DFT results

AlEt3 adsorbed on bare AlN(10-10), coverage 1.08 per nm², reacted: split into AlC4H10 (on Al and N) and C2H5 (on Al), 1 Al-C bond opened
functional: RPBE-D3//r2SCAN+rVV10
remark: not checked against measurements; counts from the monomer, though the vapour can be largely dimers; other products may be lower
energy change on reactive adsorption of the gas-phase molecule (negative if exothermic): -3.66 eV

ordered Hf₀.₅Zr₀.₅O₂ (space group Pc, no. 7), W_Hf-Al_Zr pair, polar orthorhombic phase, Hf and Zr in alternate (001) planes, charge 0, spin 1/2, about C1 symmetry, nucleus: Zr with 7 O at 2.03 to 2.31 Å, 3.45 Å from the atom with the most spin
functional: PBEsol on HSE06 geometries
remark: hardly checked against measurements for such a metal; the isotropic part is numerically unsure by about 3 MHz; the isotropic part lacks core polarization
isotropic hyperfine parameter a for zirconium-91: -10.4 MHz

pre-reactive complex for the protonolysis reaction SnCl₂ + CH₃CH₂OH → Sn(CH₃CH₂O)Cl + HCl in the gas phase, total electron spin 0
functional: PW6B95-D3(BJ)//ωB97X-D3(BJ)
remark: not checked against measurements
enthalpy minus the summed enthalpies of the isolated reactants, all at 298 K: -73.1 kJ/mol

SiGe (F-43m) with 6.25% of the Si atoms replaced by V (1.5×10²¹ cm⁻³), neutral dopants arranged periodically in an ordered alloy, fixed undoped r2SCAN cell, without spin-orbit interaction
functional: TASK on r2SCAN geometries
remark: not checked against measurements
majority-spin V d level centre in the valence band, measured from the valence-band maximum: -0.70 eV
bottom of the majority-spin V d level in the valence band (above the valence band edge): -1.75 eV
majority-spin V d level top in the VB, measured from the VBM: -0.20 eV
filling of the valence-band majority-spin V d level: 99 %
share on V of the majority-spin V d level in the valence band: 57 %

clean Ti(0001), ordered monolayer of the amine C8H19N (R-NH2 → RNH2*, R = octyl), coverage 5.39 molecules nm⁻², 2 per surface cell
functional: rev-vdW-DF2
remark: not checked against measurements; r2SCAN+rVV10's magnetism here may be an artefact
surface work function prior to functionalisation: 4.59 eV

amorphous GaZnO_x (Ga/Zn = 1/5), O atom (neighbours Zn at 1.93 Å (which has 4 O), Zn at 1.96 Å (4 O), Zn at 1.99 Å (5 O), Zn at 2.10 Å (5 O)), melt-quench model no. 3, without defects, 1 eV smearing, energy calibration from the experimental ZnO peak position
functional: r2SCAN with a full core hole
remark: such values missed their lab check; a learned potential made the glass
photon energy at which the O K-edge absorption cross section first reaches 0.25 Mb: 531.98 eV
O K-edge XAS centroid (528–548 eV): 538.72 eV
O K-edge XANES peak energy (peak 1 of 3): 534.8 eV
O K-edge NEXAFS peak energy (2nd peak out of 3): 537.9 eV
O K-edge XANES peak position (peak 3 of 3): 546.8 eV

amorphous Co65Mo35, melt-quenched, begun with parallel moments
functional: DFT (PBEsol)
remark: a learned potential made the glass
typical distance from each Mo atom to its closest Mo neighbor: 2.64 Å
typical separation between each Mo atom and its closest Co atom: 2.39 Å
typical distance from each Co atom to its closest Co neighbor: 2.32 Å

wurtzite ZnO alloyed with Ca at 25% of the cation sites, (0001) film, +3% biaxial strain, one Zn₃₆Ca₁₂O₄₈ SQS, single-domain
functional: DFT-LDA
remark: the same calculation in r2SCAN+rVV10 missed its lab check
piezoelectric charge constant d33,f of a clamped film, perpendicular to the film plane: 16.97 pm/V

wurtzite GaN, V_N-Ge_Ga pair, charge +1, spin 1/2, about C3v symmetry, nucleus: Ga with 4 N at 1.94 to 1.95 Å, 5.2 Å from the atom with the most spin
functional: HSE06 hybrid DFT
remark: the isotropic part lacks core polarization
gallium-69 contact hyperfine constant: -13.4 MHz
⁶⁹Ga anisotropic hyperfine parameter b (A∥ = a + 2b): 0.38 MHz

ordered GeSe₀.₂₅S₀.₇₅ (space group P1̄, no. 2), Ptᵢ, atomically ordered alloy, growth limit most favourable to defect formation, platinum chemical potential of -1.48 eV measured from the element
functional: r2SCAN+rVV10 with HSE06 band edges
remark: a lower state may be missing; not checked against measurements
E_form at the VBM (q = +2): 1.20 eV
E_form at the VBM (q = +1): 1.74 eV
E_form at the VBM (q = 0): 1.78 eV
formation energy with the Fermi level at midgap: 1.78 eV

LaF₃(0001) facet, ligand transfer F* + CCl4 → Cl* + CFCl3, which hands Cl to a top La atom (originally bonded to 9 F), in-plane supercell area: 1.33 nm2
functional: rev-vdW-DF2//r2SCAN+rVV10
remark: not checked against measurements; other bonds change too
reaction energy from the separated reactants to the separated products: -0.27 eV
reaction energy before product desorption, relative to the separated reactants: -0.62 eV
energy to desorb the gaseous product: 0.35 eV

TiC (space group Fm3̄m, no. 225), sulfur trapped by the titanium vacancy, S coordinated by 5 Ti and 6 C, host C displaced from the lattice sites
functional: PBEsol on rescaled r2SCAN geometries
remark: not checked against measurements; the lowest interstitial has a host atom off its site, which may take a high barrier to reach; in the undisturbed crystal it would dissolve less, bind to vacancies much more strongly and perhaps move faster; the lone vacancy reconstructs, with host C displaced off the lattice sites
ZPE-uncorrected E_bind(S_i–vacancy) with attraction taken as positive: 3.32 eV
zero-point-corrected vacancy binding energy E_bind of interstitial S (ZPE from r2SCAN, positive when binding is favorable): 3.32 eV

Si₃N₄ (space group P6₃/m, no. 176), (112̄1) cleavage, β-Si₃N₄ prototype, separated between planes 0.52 Å apart, Si outermost on each cleaved face
functional: r2SCAN meta-GGA
normal traction Tn at rigid opening δ = 0.15 Å: 38.2 GPa
normal traction Tn at rigid opening δ = 0.3 Å: 58.1 GPa
normal traction Tn at rigid opening δ = 0.45 Å: 66.7 GPa
normal traction Tn at rigid opening δ = 0.56 Å: 68.2 GPa
normal traction Tn at rigid opening δ = 0.6 Å: 68.1 GPa
normal traction Tn at rigid opening δ = 0.8 Å: 63.6 GPa

clean Rh(111), reaction WF5* → WF4* + F* (further dissociation; following WF6 → WF5* + F*; the grafted W is bonded to three Rh of the surface), 0.99 nm² simulation cell
functional: transition-state theory on r2SCAN+rVV10
remark: not checked against measurements; r2SCAN+rVV10's magnetism here may be an artefact
log₁₀ of the first-order rate constant for barrier crossing at 100 °C, in s⁻¹: 7.2
log₁₀ of the first-order rate constant for barrier crossing at 200 °C, in s⁻¹: 8.4
log₁₀ of the first-order rate constant for barrier crossing at 300 °C, in s⁻¹: 9.2
log₁₀ of the first-order rate constant for barrier crossing at 400 °C, in s⁻¹: 9.7

AlH(CH₃)Cl* → Al(CH₃)Cl* + H* on Al/Cu-terminated θ-CuAl₂(101)
functional: rev-vdW-DF2
dTS(Al-H), breaking bond: 2.70 Å
ν_imag of the transition state (magnitude, slab frozen): 189 cm-1
net Bader charge on the adsorbate in the activated complex: -0.20 e
ΔZPE‡ (forward): -0.06 eV

rutile SnO₂ (space group P4₂/mnm, no. 136), Ruᵢ, in the lowest-lying minimum on its diffusion path
functional: HSE06 hybrid DFT
remark: a rival form or path lies close; not checked against measurements
relaxation volume (charge state +2, electron reservoir at the VBM): 10.4 Å³
Ω_rel for q = +2 with EF at the conduction-band minimum: 28.1 Å³

HfO₂:Lu (Pca2₁, 6.25% cation-site substitution, 1.56% of O sites vacant for charge balance), (111) film under 0% biaxial strain, one quasirandom Hf₃₀Lu₂O₆₃ supercell, lowest of the unconstrained polarization-reversal paths found, 32 f.u. reversed
functional: r2SCAN+rVV10
remark: not checked against measurements
ferroelectric switching barrier: 48.0 meV per formula unit

CoCl₂(101̄4) facet, ligand transfer Cl* + H(Me2amd) → Me2amd* + HCl (Me2amd = N,N'-dimethylacetamidinate), which hands Me2amd to a top Co atom (originally bonded to 5 Cl), in-plane supercell area: 1.49 nm2
functional: r2SCAN+rVV10
remark: the saddle may be that of another motion
transition-state Bader charge of the reacting Co atom: 1.21 e
transition-state Bader charge of the reacting Cl atom: -0.30 e
transition-state Bader charge of the reacting H atom: 0.35 e

an Al vacancy near the interface of pseudomorphic Al0.25Ga0.75N on GaN(0001), 3.5 Å into the Al0.25Ga0.75N from interface 2, the N face, (000-1), of GaN against Al0.25Ga0.75N, at a site bonded to 4 N, Fermi level at the VBM of GaN, against fcc Al
functional: HISS
remark: one site in one model; a broken-symmetry spin state; a hybrid's energy for a metal is a doubtful reference; not checked against measurements
formation energy for a defect charge of +1: 8.70 eV

amorphous indium gallium zinc oxide with an atomic ratio of In:Ga:Zn = 2:1:2, Ga atom (neighbours O at 1.81, 1.82 and 1.93 Å; H at 1.60 Å; nearest metal Ga at 3.05 Å; 1.6 Å from the defect) at an O vacancy holding one H (charge +1; as H on metal; the missing O was bonded to 1 In, 1 Ga and 1 Zn; nearest metals Ga at 1.7 Å, In at 2.3 Å, Zn at 2.4 Å, In at 3.3 Å and Zn at 3.3 Å)
functional: HSE06 ΔSCF on r2SCAN geometries
remark: not checked against measurements; a learned potential made the glass; without the cell's charged background, about 0.2 eV higher per unit of positive charge
core-electron binding energy shift ΔCEBE of Ga 2p from the Ga mean in the defect-free film: 0.39 eV

initially clean Ag(111) after adsorption of 13.9 F atoms per nm², reaction F(g) → F(surface), in-plane supercell area: 0.86 nm2
functional: RPBE//r2SCAN+rVV10
remark: r2SCAN+rVV10 missed its lab check; a rebuilt layer, which a real surface needn't reach
cumulative average reaction energy up to this coverage, starting from zero: -2.94 eV

the gas-phase dissociative ionization e⁻ + MnCp(CO)2(PH3) → MnCp(CO)2⁺ + PH3 + 2 e⁻
functional: r2SCAN-D4//ωB97X-D3(BJ)
remark: not checked against measurements; the double hybrid and the other functionals disagree; a ground state's spin is unsure
reaction threshold energy from thermochemistry at 0 K: 8.86 eV

ZrSi2 (space group Cmcm), randomly placed Cl atoms on Si sites, 5.9 per 100 lattice sites, or 9% of the Si sites
functional: r2SCAN on PBEsol geometries
rough proportion of the projected density of states (PDOS) at the Fermi energy due to zirconium: 66 %
rough proportion of the projected density of states (PDOS) at the Fermi energy due to silicon: 29 %
rough proportion of the projected density of states (PDOS) at the Fermi energy due to chlorine: 5 %

RuCp2 adsorbed on fluorinated wurtzite ZnO(0001), with 5.6 bridging F per nm², coverage 0.92 per nm², intact
functional: r2SCAN+rVV10
remark: the slab has an unscreened polarization field; a bond of the surface opens
shortest adsorbate–surface C–Zn distance: 2.56 Å
maximum change in C–C bond length upon adsorption: 0.013 Å

(101) surface of α-cristobalite SiO₂ with 4.9 Q³ silanols/nm², band of the antisymmetric Hf-N stretch of N bonded to two C and Hf (mixed with the rock of CH3 bonded to N; symmetric N-C stretch of CH3 bonded to N; one mode per cell) at the reacting site after the step Zn-O-H* + Hf(NMe2)4 → Zn-O-Hf(NMe2)3* + HNMe2 (earlier: ZnMe2 binds at O-H and loses Me as CH4, then H2O replaces the grafted group's Me with OH, releasing CH4), slab model with a cell area of 1.6 nm²
functional: r2SCAN+rVV10
remark: the product may have lower forms
mean bond distance of the stretching bonds: 2.020 Å
Cartesian force constant of the bonded pair projected onto the bond axis: 20.1 eV/Å²
relative contribution of the named vibration to the band: 48 %

gas-phase formation of WOI₄ and HF from WOFI₃ and HI by protonolysis
functional: ωB97M-V//ωB97X-D3(BJ)
Eckart tunnelling factor κ at 100 °C for the highest TS: 1.4
Eckart tunnelling factor κ at 200 °C for the highest TS: 1.2
Eckart tunnelling factor κ at 300 °C for the highest TS: 1.2
Eckart tunnelling factor κ at 400 °C for the highest TS: 1.1

MgO (space group Fm-3m), B on Mg's site next to Ti on Mg's site, charge +1, spin 1, about C1 symmetry, nucleus: Ti with 6 O at 2.08 to 2.25 Å, part of the defect and with the most spin
functional: DD-PBE0 on HSE06 geometries
Voronoi atomic spin population ρ: 1.676 electrons

zinc-blende Si₀.₅Ge₀.₅, Oᵢ-V_Ge pair, ordered alloy, total magnetic moment 1 μB for q = -1 and 0 μB for q = -2
functional: DD-r2SCAN
remark: the same atoms are lower as another defect
(-1/-2) defect level above the top of the valence band: 0.83 eV
(-1/-2) defect level below the bottom of the conduction band: 0.27 eV

amorphous indium gallium zinc oxide with an atomic ratio of In:Ga:Zn = 2:3:1, O atom (bonded to 2 In and 1 Ga; 2.76 Å from the defect) at interstitial H (charge -1; as H on metal; nearest metals In at 2.0 Å, In at 2.0 Å, Ga at 2.6 Å, Zn at 3.2 Å and In at 3.3 Å)
functional: r2SCAN meta-GGA
remark: not checked against measurements; a learned potential made the glass; usually not the lowest form at this charge; without the cell's charged background, about 0.2 eV higher per unit of positive charge; with the core hole its sign may differ
O 1s binding energy shift in the initial-state approximation, relative to the O mean in the pristine film: -0.29 eV
initial-state ΔBE(O 1s) vs. the same atom without the defect: -0.04 eV

Mo diffusion in the Ir bulk
functional: r2SCAN meta-GGA
remark: this method missed its lab check
activation energy of diffusion, Ea, with any defect formation energy included: 4.63 eV

H_i near the a-SiO₂/1L-MoS₂ interface, 0.4 Å into monolayer MoS₂ from interface 2, bonded to 1 O in charge state +1 and to 1 S in charge state -1
functional: HSE06+D3(BJ)
remark: one site in one model; a metastable level; this method missed its lab check
optical charge transition level from 0 to -1 with respect to the VBM of single-layer MoS₂, positive upward: 2.19 eV
reorganization energy in the final charge state, q = 0 → -1: 0.33 eV
optical charge transition level from -1 to 0 with respect to the VBM of single-layer MoS₂, positive upward: 1.63 eV
reorganization energy in the final charge state, q = -1 → 0: 0.23 eV
configuration coordinate displacement ΔQ for the 0/-1 transition: 2.7 amu^½ Å

Si₄O₅N₂ on (001)-oriented Si, O atom (bonded to 2 Si at 1.65 to 1.67 Å with an angle of 170°; 1.4 Å from the defect's centre; 2.5 Å into the amorphous Si4O5N2 from the interface) at an O vacancy with added F (charge 0; spin moment 1 μB; 2.1 Å into the amorphous Si4O5N2 from the interface) in a stack
functional: PBEsol ΔSCF on HSE06 geometries
remark: atoms' shifts narrowly missed their lab check; one small model of the interface
O 1s core-level shift in the initial-state approximation, with respect to the same atom in the absence of the defect: 0.16 eV
O 1s ΔBE, final-state part (with defect minus without, same atom): -0.05 eV